Relaxed structures from a DFT study of these cases:
- a Si vacancy with added H near the interface of Si3N4 on Si(001)
- a Si vacancy near the interface of Si3N4 on Si(001)

They can include metastable forms and reference structures, such as a clean host or a free molecule. Learned potentials proposed many of the starting structures, and made any amorphous part.

A periodic cell (H19N72Si162, charge +2, net moment 1 μB), relaxed in r2SCAN:
253
Lattice="11.5491 0 0 0 11.5491 0 0.5542 0.4135 28.1478" pbc="T T T"
N 6.866 3.528 0.028
Si 6.573 8.951 0.049
N 11.412 5.028 0.09
N 6.568 10.64 0.127
H 0.104 5.998 0.257
N 4.045 3.934 0.461
N 4.165 0.223 0.573
Si 9.724 0.458 0.795
Si 9.934 4.554 0.978
Si 9.729 8.467 0.97
Si 2.487 3.46 1.143
Si 5.646 3.797 1.212
Si 2.557 11.521 1.238
Si 2.819 7.725 1.325
Si 5.653 11.415 1.413
Si 5.215 7.834 1.545
Si 9.974 2.367 2.22
Si 2.13 5.663 2.339
Si 9.776 6.389 2.372
Si 5.889 5.807 2.505
Si 9.635 10.204 2.484
Si 5.997 1.917 2.579
Si 2.165 9.635 2.576
Si 2.273 1.806 2.706
Si 5.719 9.676 2.932
Si 8.042 2.16 3.725
Si 0.188 6.049 3.693
Si 0.206 2.144 3.789
Si 7.879 6.046 3.763
Si 0.098 9.882 3.765
Si 3.97 5.768 3.883
Si 7.828 9.848 3.952
Si 4.151 1.928 4.056
Si 3.84 9.733 4.221
Si 0.184 4.108 5.107
Si 7.932 4.079 5.113
Si 0.167 7.918 5.134
Si 0.165 0.22 5.195
Si 7.896 0.268 5.227
Si 7.854 7.879 5.234
Si 4.048 3.926 5.299
Si 3.951 7.693 5.314
Si 4.005 0.119 5.495
Si 9.829 4.061 6.515
Si 9.809 7.845 6.543
Si 9.809 0.175 6.605
Si 2.063 4.031 6.557
Si 6.023 4.032 6.555
Si 2.017 7.841 6.602
Si 5.934 7.831 6.59
Si 2.01 0.197 6.688
Si 6.014 0.181 6.684
Si 9.81 2.155 7.915
Si 9.811 5.941 7.946
Si 9.806 9.752 7.94
Si 5.976 2.148 7.971
Si 2.035 2.154 7.977
Si 2.051 5.93 7.954
Si 5.967 5.928 7.956
Si 5.974 9.744 7.964
Si 2.062 9.757 7.965
Si 4.005 2.158 9.28
Si 7.904 2.154 9.316
Si 11.688 2.155 9.349
Si 7.879 5.949 9.319
Si 11.716 5.933 9.343
Si 4.005 5.967 9.274
Si 7.886 9.708 9.327
Si 11.711 9.717 9.344
Si 4.016 9.75 9.284
Si 4.013 0.17 10.543
Si 7.922 0.167 10.56
Si 11.688 0.163 10.591
Si 3.989 4.079 10.657
Si 7.875 4.06 10.728
Si 4.01 7.841 10.706
Si 11.71 4.057 10.754
Si 7.863 7.809 10.759
Si 11.73 7.807 10.766
Si 5.954 11.712 11.847
Si 2.1 11.703 11.896
Si 9.796 11.663 11.969
Si 2.138 4.12 12.113
Si 5.871 4.129 12.055
Si 9.791 4.073 12.111
Si 2.129 7.827 12.146
Si 5.899 7.821 12.122
Si 9.793 7.776 12.117
Si 6.001 2.089 13.117
Si 2.026 2.074 13.18
Si 9.8 2.053 13.262
Si 2.072 9.863 13.337
Si 5.976 9.873 13.28
Si 9.794 9.754 13.353
Si 5.856 5.923 13.624
Si 9.795 5.917 13.61
Si 2.148 5.943 13.666
Si 7.813 2.008 14.536
Si 11.752 2.014 14.603
Si 4.046 10.15 14.56
Si 7.864 9.74 14.674
Si 11.702 9.787 14.713
Si 7.805 5.851 14.938
Si 11.751 5.932 15.008
Si 4.016 6.03 15.231
H 4.152 1.691 15.482
Si 7.854 11.712 15.927
Si 4.119 8.346 15.976
Si 11.635 11.725 16.028
Si 7.831 3.74 16.073
Si 11.72 3.791 16.094
Si 4.029 0.371 16.184
Si 7.771 7.876 16.151
Si 11.825 7.995 16.249
H 9.598 9.807 17.137
Si 9.681 0.682 17.297
Si 9.781 3.147 17.285
Si 9.732 8.32 17.319
Si 1.975 0.266 17.417
Si 3.975 4.284 17.443
Si 2.338 8.713 17.388
Si 6.057 11.708 17.417
Si 5.917 8.564 17.461
Si 6.195 3.205 17.702
Si 1.749 3.3 17.785
N 6.102 10.146 18.208
N 2.105 10.27 18.261
N 6.333 1.547 18.481
N 1.588 1.644 18.51
N 2.754 7.429 18.515
N 5.634 7.378 18.704
N 9.796 3.996 18.875
N 1.272 4.55 18.943
H 6.412 6.754 18.893
H 11.567 7.188 18.882
H 6.846 10.108 18.918
N 6.692 4.344 18.967
N 4.005 5.043 19.243
Si 4.162 6.867 19.37
N 11.126 9.901 19.445
Si 9.919 11.164 19.425
Si 1.336 7.342 19.52
Si 9.815 8.721 19.627
Si 8.248 4.07 19.706
Si 11.293 4.251 19.781
Si 1.237 10.163 19.797
Si 0.764 1.367 20.087
N 8.741 10.081 20.134
Si 6.451 1.669 20.242
Si 5.407 4.268 20.179
N 10.654 0.876 20.259
Si 2.395 4.885 20.266
H 10.031 1.645 20.482
N 1.64 8.734 20.524
N 7.841 2.623 20.641
N 5.119 2.688 20.689
N 0.511 2.94 20.67
N 1.727 6.339 20.8
N 1.586 11.536 20.822
H 4.034 10.301 20.851
N 9.296 7.761 20.99
H 6.154 8.695 21.003
N 8.4 5.053 21.115
N 4.129 7.122 21.125
N 10.95 5.073 21.284
N 6.009 0.55 21.51
H 6.521 5.801 21.545
Si 2.567 7.73 21.517
N 5.764 5.13 21.602
Si 8.357 9.216 21.621
Si 9.602 6.162 21.706
N 6.629 9.206 21.745
N 3.116 4.372 21.754
N 4.001 10.393 21.869
Si 8.319 3.59 22.023
Si 11.259 3.497 22.067
Si 4.901 1.779 22.161
Si 4.283 5.702 22.203
Si 2.665 11.466 22.235
N 3.185 1.572 22.345
Si 5.711 10.56 22.305
N 9.801 2.777 22.397
H 11.603 8.8 22.531
Si 2.524 3.1 22.819
H 11.04 11.565 22.803
N 11.321 7.971 23.043
N 2.433 8.076 23.103
N 0.845 3.046 23.217
N 8.98 9.536 23.241
N 9.31 6.417 23.434
N 8.003 3.805 23.725
N 5.459 2.026 23.809
Si 9.837 8.083 23.846
N 2.118 10.833 23.805
N 10.911 11.519 23.813
N 8.239 0.938 23.858
Si 9.119 2.406 23.922
N 4.239 5.944 23.897
Si 1.121 7.427 23.927
N 6.068 10.815 24.005
N 1.381 5.782 24.064
H 4.461 7.918 24.236
Si 9.248 11.078 24.187
N 3.117 3.534 24.341
Si 2.689 9.242 24.32
Si 6.606 0.873 24.447
H 0.621 5.269 24.505
Si 8.407 5.326 24.496
Si 2.843 5.2 24.739
N 4.323 8.819 24.683
Si 12.002 2.742 24.843
Si 0.82 11.537 24.776
N 7.059 6.303 24.886
Si 5.512 5.642 25.016
N 10.297 2.508 25.081
Si 4.486 2.793 25.063
N 1.424 8.426 25.32
Si 5.575 9.763 25.295
N 1.317 1.485 25.526
N 10.117 8.397 25.562
N 5.252 4.14 25.782
N 11.965 4.091 25.891
N 8.828 10.836 25.861
N 9.131 4.883 26.021
N 11.915 10.709 26.147
N 6.59 1.005 26.187
N 3.94 1.734 26.309
Si 10.328 3.725 26.257
N 6.996 8.84 26.285
Si 11.685 9.032 26.267
Si 6.78 7.077 26.448
Si 8.836 9.224 26.361
N 2.827 5.333 26.474
N 4.755 10.578 26.519
N 5.201 6.52 26.561
Si 2.322 1.717 26.94
Si 5.047 0.632 26.999
H 4.048 10.036 26.999
Si 8.015 11.939 27.034
Si 4.455 5.061 27.066
Si 1.429 4.577 27.156
H 10.299 3.26 27.642
Si 8.591 5.082 27.688
N 7.798 6.581 27.694
Si 12.013 11.074 27.826
N 9.047 1.335 27.899
N 2.067 3.183 27.934
H 2.993 8.321 28.041
N 11.619 9.245 28.032
N 2.05 11.886 27.995
H 7.761 2.974 28.121
H 8.391 7.311 28.08
N 8.854 8.999 28.069

A periodic cell (H19N72Si162, charge +2, net moment 1 μB), relaxed in r2SCAN:
253
Lattice="11.5491 0 0 0 11.5491 0 0.5542 0.4135 28.1478" pbc="T T T"
N 6.874 3.529 0.021
Si 6.571 8.953 0.041
N 11.419 5.022 0.104
N 6.566 10.643 0.118
H 0.109 5.993 0.27
N 4.052 3.922 0.453
N 4.167 0.223 0.568
Si 9.728 0.441 0.804
Si 9.934 4.548 0.975
Si 9.731 8.46 0.96
Si 2.496 3.448 1.139
Si 5.654 3.79 1.208
Si 2.562 11.516 1.233
Si 2.834 7.714 1.329
Si 5.657 11.412 1.409
Si 5.231 7.824 1.547
Si 9.979 2.351 2.235
Si 2.149 5.65 2.349
Si 9.784 6.378 2.388
Si 5.904 5.794 2.51
Si 9.652 10.172 2.508
Si 6.012 1.908 2.58
Si 2.181 9.621 2.585
Si 2.287 1.796 2.711
Si 5.738 9.664 2.935
Si 8.053 2.135 3.74
Si 0.207 6.02 3.697
Si 0.223 2.118 3.795
Si 7.893 6.022 3.78
Si 0.118 9.85 3.784
Si 3.989 5.742 3.892
Si 7.843 9.82 3.976
Si 4.168 1.904 4.059
Si 3.859 9.711 4.228
Si 0.211 4.079 5.12
Si 7.955 4.052 5.132
Si 0.189 0.195 5.211
Si 7.923 0.243 5.248
Si 0.197 7.878 5.158
Si 4.074 3.898 5.31
Si 3.985 7.663 5.327
Si 7.886 7.844 5.269
Si 4.032 0.093 5.506
Si 9.863 4.02 6.523
Si 9.839 0.144 6.624
Si 2.094 3.993 6.571
Si 6.047 3.993 6.572
Si 2.054 7.801 6.624
Si 5.959 7.789 6.62
Si 9.851 7.788 6.58
Si 6.039 0.149 6.701
Si 2.039 0.169 6.703
Si 9.852 2.126 7.934
Si 2.074 2.12 8.002
Si 6.007 2.111 7.995
Si 2.098 5.881 7.978
Si 5.996 5.875 7.988
Si 9.863 5.871 7.988
Si 2.107 9.725 7.978
Si 6.009 9.711 7.983
Si 9.865 9.711 7.951
Si 4.042 2.11 9.313
Si 7.946 2.119 9.322
Si 4.039 5.884 9.322
Si 7.917 5.857 9.345
Si 4.053 9.717 9.31
Si 7.941 9.656 9.317
Si 11.726 2.128 9.37
Si 0.233 5.854 9.392
Si 0.216 9.699 9.367
Si 7.995 11.663 10.529
Si 0.232 11.698 10.621
Si 4.069 11.678 10.59
Si 4.031 3.997 10.739
Si 7.913 7.743 10.734
Si 4.041 7.786 10.704
Si 0.267 3.985 10.84
Si 7.884 3.988 10.791
Si 0.224 7.767 10.759
Si 6.071 11.652 11.81
Si 9.859 11.65 11.946
Si 2.158 11.721 11.963
Si 9.843 4.051 12.114
Si 5.951 7.707 12.08
Si 9.833 7.746 12.104
Si 2.158 7.761 12.144
Si 5.898 3.949 12.161
Si 2.23 3.924 12.266
Si 6.041 9.767 13.171
Si 5.969 1.879 13.316
Si 9.927 2.035 13.257
Si 9.846 9.738 13.319
Si 2.112 9.817 13.295
Si 2.393 1.897 13.58
Si 5.861 5.849 13.622
Si 9.806 5.908 13.616
Si 2.154 5.873 13.654
Si 4.133 10.23 14.401
Si 7.962 2.008 14.489
Si 11.835 1.975 14.611
Si 7.896 9.727 14.613
Si 11.738 9.773 14.697
Si 7.802 5.876 14.947
Si 4.418 1.065 14.96
Si 11.76 5.916 15.012
Si 3.991 6.075 15.195
Si 4.043 8.427 15.883
Si 7.936 11.705 15.86
Si 7.844 3.749 16.039
Si 11.577 11.703 16.03
Si 11.71 3.767 16.085
Si 7.745 7.938 16.15
Si 11.799 7.995 16.245
H 3.086 0.677 16.757
Si 6.027 0.394 17.144
H 9.601 9.834 17.147
Si 9.66 0.687 17.331
Si 9.769 3.154 17.286
Si 9.709 8.346 17.325
Si 5.807 8.698 17.338
Si 3.939 4.355 17.409
Si 2.3 8.766 17.367
Si 1.833 0.304 17.469
Si 6.147 3.306 17.629
Si 1.717 3.323 17.796
N 5.707 10.398 17.864
N 2.095 10.314 18.278
N 6.23 1.633 18.375
N 1.488 1.679 18.541
N 2.725 7.482 18.493
N 5.558 7.665 18.734
H 5.134 10.45 18.703
N 9.789 4.025 18.866
N 6.678 4.397 18.927
H 11.54 7.232 18.894
N 1.257 4.58 18.951
N 4.001 5.126 19.218
H 6.415 7.326 19.16
Si 4.142 6.957 19.355
Si 1.318 7.389 19.512
N 11.111 9.927 19.453
Si 9.892 11.184 19.454
Si 9.797 8.746 19.633
Si 8.227 4.103 19.67
Si 11.276 4.281 19.784
Si 1.217 10.196 19.809
Si 0.708 1.397 20.117
Si 5.397 4.322 20.137
Si 6.403 1.704 20.162
Si 2.393 4.938 20.245
N 8.736 10.098 20.158
N 10.611 0.888 20.312
H 9.982 1.653 20.54
N 1.635 8.771 20.53
N 7.808 2.641 20.587
N 5.09 2.735 20.643
N 0.478 2.972 20.682
N 1.712 6.379 20.789
N 1.554 11.567 20.84
H 3.965 10.252 20.879
N 9.266 7.776 20.991
H 6.148 8.779 20.954
N 8.376 5.065 21.096
N 4.119 7.158 21.12
N 10.929 5.107 21.287
N 5.967 0.581 21.45
H 6.513 5.819 21.543
Si 2.554 7.756 21.514
N 5.749 5.155 21.583
Si 8.336 9.238 21.619
N 3.097 4.406 21.738
Si 9.573 6.178 21.695
N 6.605 9.237 21.74
N 3.976 10.417 21.886
Si 8.287 3.596 21.989
Si 4.883 1.819 22.12
Si 11.23 3.532 22.07
Si 4.271 5.727 22.19
Si 2.643 11.5 22.238
N 3.169 1.606 22.328
Si 5.694 10.599 22.283
N 9.773 2.792 22.375
H 11.589 8.811 22.519
Si 2.5 3.132 22.8
H 11.028 11.579 22.8
N 11.31 7.989 23.043
N 2.423 8.091 23.102
N 0.823 3.076 23.216
N 8.958 9.545 23.244
N 9.29 6.432 23.425
N 7.979 3.82 23.702
N 8.226 0.952 23.846
N 5.445 2.042 23.781
Si 9.822 8.094 23.837
N 2.106 10.856 23.81
N 10.897 11.529 23.81
Si 9.098 2.426 23.901
N 4.226 5.958 23.888
Si 1.11 7.445 23.925
N 6.053 10.842 23.987
N 1.366 5.8 24.074
H 4.454 7.94 24.219
Si 9.233 11.09 24.177
N 3.1 3.549 24.328
Si 2.681 9.262 24.312
Si 6.593 0.896 24.432
H 0.605 5.288 24.513
Si 8.388 5.338 24.477
Si 2.831 5.213 24.735
N 4.315 8.834 24.678
Si 11.988 2.755 24.839
Si 0.801 11.548 24.776
N 7.042 6.316 24.876
Si 4.471 2.803 25.041
Si 5.498 5.652 25.007
N 10.279 2.527 25.061
N 1.419 8.444 25.317
Si 5.569 9.782 25.276
N 1.299 1.497 25.527
N 10.11 8.404 25.557
N 5.243 4.145 25.767
N 11.95 4.094 25.904
N 8.817 10.846 25.853
N 9.115 4.897 26.005
N 11.896 10.719 26.149
N 6.588 1.022 26.178
Si 10.306 3.737 26.243
N 3.933 1.741 26.295
N 6.992 8.848 26.278
Si 11.676 9.039 26.259
Si 6.77 7.084 26.439
Si 8.83 9.232 26.353
N 2.822 5.331 26.474
N 4.758 10.591 26.509
N 5.193 6.522 26.56
Si 2.317 1.719 26.933
Si 5.046 0.645 26.988
H 4.054 10.045 26.988
Si 8.012 11.944 27.025
Si 4.453 5.057 27.059
Si 1.427 4.575 27.159
H 10.239 3.26 27.626
Si 8.587 5.091 27.675
N 7.79 6.588 27.686
Si 12.014 11.068 27.828
N 9.052 1.317 27.912
N 2.068 3.179 27.934
H 3.004 8.306 28.047
N 11.622 9.24 28.027
N 2.049 11.885 27.993
H 7.769 2.976 28.109
H 8.384 7.316 28.073
N 8.855 9.006 28.064

A periodic cell (H19N72Si162, net moment 1 μB), relaxed in r2SCAN:
253
Lattice="11.5491 0 0 0 11.5491 0 0.5542 0.4135 28.1478" pbc="T T T"
N 6.866 3.535 0.03
Si 6.569 8.953 0.047
N 11.41 5.032 0.087
N 6.57 10.641 0.131
H 0.114 5.998 0.26
N 4.041 3.94 0.464
N 4.166 0.226 0.581
Si 9.723 0.464 0.791
Si 9.932 4.567 0.978
Si 9.723 8.469 0.973
Si 2.485 3.467 1.143
Si 5.644 3.807 1.212
Si 2.557 11.526 1.244
Si 2.819 7.74 1.323
Si 5.657 11.422 1.417
Si 5.213 7.846 1.547
Si 9.975 2.382 2.208
Si 2.13 5.678 2.335
Si 9.776 6.401 2.369
Si 5.887 5.82 2.502
Si 9.635 10.218 2.473
Si 5.997 1.931 2.575
Si 2.169 9.648 2.579
Si 2.273 1.819 2.705
Si 5.722 9.688 2.933
Si 8.043 2.188 3.713
Si 0.19 6.079 3.688
Si 0.206 2.176 3.778
Si 7.877 6.07 3.757
Si 0.1 9.908 3.758
Si 3.969 5.793 3.881
Si 7.833 9.87 3.947
Si 4.151 1.954 4.052
Si 3.845 9.755 4.221
Si 0.185 4.14 5.099
Si 7.935 4.107 5.105
Si 0.167 7.949 5.126
Si 0.168 0.255 5.175
Si 7.897 0.301 5.207
Si 7.863 7.905 5.225
Si 4.05 3.954 5.296
Si 3.953 7.719 5.315
Si 4.008 0.147 5.488
Si 6.028 4.066 6.547
Si 9.832 4.105 6.507
Si 9.814 7.885 6.54
Si 9.813 0.227 6.574
Si 2.062 4.066 6.552
Si 2.014 7.875 6.596
Si 5.945 7.866 6.58
Si 2.01 0.236 6.672
Si 6.021 0.22 6.668
Si 9.815 2.197 7.896
Si 2.046 5.968 7.947
Si 5.981 5.967 7.946
Si 9.817 5.985 7.944
Si 2.059 9.799 7.948
Si 5.987 9.786 7.946
Si 9.811 9.816 7.903
Si 2.037 2.188 7.967
Si 5.984 2.182 7.961
Si 4.012 6.017 9.248
Si 4.01 2.195 9.265
Si 7.916 2.198 9.299
Si 11.685 2.2 9.332
Si 7.886 5.989 9.323
Si 4.022 9.804 9.251
Si 7.909 9.791 9.298
Si 11.7 9.796 9.315
Si 11.718 5.973 9.35
Si 4.022 0.204 10.529
Si 7.916 0.228 10.567
Si 11.699 0.225 10.594
Si 4 4.134 10.621
Si 7.881 4.093 10.724
Si 4.019 7.902 10.668
Si 7.895 7.895 10.71
Si 11.714 7.892 10.723
Si 11.717 4.088 10.753
Si 2.11 0.262 11.888
Si 5.955 0.281 11.851
Si 5.878 4.132 12.023
Si 5.937 7.948 12.049
Si 9.801 11.707 11.966
Si 2.152 4.134 12.076
Si 9.797 4.075 12.113
Si 9.799 7.806 12.107
Si 2.112 7.949 12.076
Si 5.669 2.145 13.228
Si 2.355 2.131 13.264
Si 9.8 2.066 13.305
Si 9.796 9.783 13.342
Si 2.098 9.968 13.331
Si 5.956 9.981 13.277
Si 2.105 6.047 13.512
Si 5.933 6.028 13.459
Si 9.807 5.925 13.605
Si 7.696 2.012 14.511
Si 0.328 2.026 14.574
Si 4.047 10.408 14.6
Si 7.856 9.768 14.659
Si 11.716 9.8 14.692
Si 4.04 6.435 14.791
Si 7.795 5.847 14.913
Si 11.789 5.925 14.989
H 3.983 3.843 15.659
Si 4.127 8.533 15.936
Si 7.825 11.723 15.936
Si 11.666 11.729 16.008
Si 7.83 3.717 16.076
Si 11.785 3.767 16.11
Si 7.771 7.877 16.114
Si 11.844 7.988 16.222
Si 4.018 0.556 16.353
Si 4.001 2.915 16.831
H 9.614 9.786 17.135
Si 9.696 0.679 17.272
Si 9.807 3.152 17.259
Si 9.74 8.294 17.291
Si 2.348 8.665 17.402
Si 5.922 8.512 17.459
Si 6.065 11.628 17.496
Si 1.956 11.724 17.477
Si 6.238 3.052 17.729
Si 1.784 3.141 17.829
N 6.125 10.059 18.259
N 2.072 10.188 18.308
N 2.765 7.39 18.521
N 6.46 1.429 18.561
N 1.48 1.518 18.566
H 6.314 6.521 18.62
N 5.64 7.283 18.653
N 9.81 3.965 18.874
H 11.591 7.121 18.884
N 6.672 4.259 18.963
N 1.353 4.425 18.975
H 6.875 10.009 18.962
N 4.032 5.044 19.431
Si 4.177 6.777 19.374
Si 9.886 11.131 19.421
Si 1.358 7.282 19.53
N 11.097 9.869 19.466
Si 9.796 8.684 19.607
Si 8.247 4.029 19.704
Si 11.331 4.193 19.78
Si 1.208 10.099 19.833
Si 0.688 1.287 20.138
N 8.698 10.033 20.103
Si 5.379 4.242 20.188
Si 6.481 1.628 20.293
Si 2.494 4.84 20.263
N 10.579 0.797 20.351
H 9.964 1.576 20.566
N 1.61 8.671 20.557
N 5.13 2.641 20.704
N 7.853 2.602 20.684
N 0.455 2.864 20.695
N 1.767 6.282 20.803
H 4.013 10.223 20.886
N 1.542 11.472 20.874
N 9.298 7.738 20.99
N 8.405 5.036 21.103
H 6.105 8.597 21.105
N 4.17 7.139 21.16
N 10.965 5.047 21.276
Si 2.587 7.68 21.525
N 6.018 0.519 21.56
H 6.531 5.747 21.579
Si 8.342 9.185 21.605
N 5.794 5.056 21.66
Si 9.611 6.135 21.691
N 3.109 4.332 21.816
N 6.618 9.173 21.772
N 3.993 10.369 21.898
Si 8.302 3.596 22.04
Si 11.251 3.48 22.077
Si 4.888 1.756 22.171
Si 4.304 5.672 22.202
Si 5.704 10.531 22.325
Si 2.651 11.436 22.252
N 3.172 1.54 22.374
N 9.787 2.795 22.438
H 11.605 8.739 22.475
Si 2.513 3.076 22.848
H 11.036 11.55 22.808
N 11.317 7.954 23.049
N 2.426 8.052 23.113
N 0.83 3.023 23.237
N 8.976 9.529 23.229
N 9.303 6.403 23.427
N 7.98 3.804 23.749
N 5.445 2.013 23.826
Si 9.829 8.074 23.833
N 2.112 10.811 23.831
N 10.905 11.511 23.819
N 8.228 0.932 23.869
Si 9.1 2.408 23.943
N 4.236 5.927 23.907
Si 1.113 7.407 23.93
N 6.058 10.797 24.028
N 1.369 5.764 24.08
Si 9.24 11.07 24.181
H 4.451 7.901 24.257
Si 2.678 9.217 24.325
N 3.095 3.51 24.381
Si 6.592 0.861 24.451
H 0.611 5.248 24.516
Si 8.402 5.324 24.497
Si 2.839 5.185 24.738
N 4.31 8.8 24.708
Si 0.812 11.522 24.783
Si 11.983 2.724 24.856
N 7.054 6.301 24.897
Si 5.509 5.63 25.018
N 10.277 2.491 25.109
Si 4.48 2.784 25.077
N 1.411 8.405 25.329
Si 5.561 9.75 25.311
N 1.303 1.47 25.543
N 10.106 8.387 25.558
N 5.25 4.131 25.795
N 11.954 4.075 25.905
N 8.822 10.829 25.86
N 9.131 4.89 26.027
N 6.583 0.997 26.194
N 11.905 10.695 26.154
N 3.935 1.722 26.323
Si 10.316 3.721 26.269
N 6.989 8.835 26.294
Si 11.675 9.018 26.268
Si 8.829 9.217 26.359
N 2.821 5.332 26.479
Si 6.773 7.071 26.453
N 4.753 10.565 26.543
N 5.197 6.514 26.568
Si 2.316 1.711 26.945
Si 5.045 0.624 27.009
H 4.034 10.033 27.014
Si 8.013 11.935 27.033
Si 4.447 5.059 27.068
Si 1.425 4.574 27.156
H 10.281 3.27 27.657
Si 8.592 5.088 27.691
N 7.792 6.583 27.702
Si 12.01 11.067 27.829
N 9.044 1.335 27.894
N 2.065 3.181 27.938
H 2.993 8.343 28.041
N 11.615 9.236 28.036
N 2.047 11.88 28.003
H 7.756 2.98 28.121
H 8.385 7.315 28.084
N 8.85 8.998 28.069
